Simulation summary

DFT-PBEsol gives Ag3Cu5O4 (Cm, monoclinic) a V/N of 14.1 Å³/atom.

PET-MAD-S 1.6 (machine-learned potential) gives Ag5Al3Sb4 (Pmm2, orthorhombic) a V/N of 21.1 Å³/atom.

DFT-PBE predicts that Li3SnC2 (Imm2, orthorhombic) (external pressure of 8 GPa) has a V/N of 13.8 Å³/atom.

MACE-MPA-0 (machine-learned potential) predicts that PbHg2ZnTe4 (P1) has a V/N of 35.0 Å³/atom.

DFT-r2SCAN gives In6AlAs7 (Cm, monoclinic) a V/N of 27.6 Å³/atom.

PET-OMat-S (machine-learned potential) predicts that LaMn2Li3 (P6/mmm, hexagonal) (uniaxial strain ε = -1.2% along [1-100]) has a V/N of 19.9 Å³/atom.

DFT (LDA) predicts that Ti5Al2C3 (R-3m, rhombohedral) ((0001)-plane biaxial strain: +1%) has a V/N of 12.8 Å³/atom.

GFN1-xTB (tight binding) predicts that YIn3N4 (Pmmm, orthorhombic) (remark: doubtful: the cell isn't fully relaxed) has a V/N of 6.0 Å³/atom.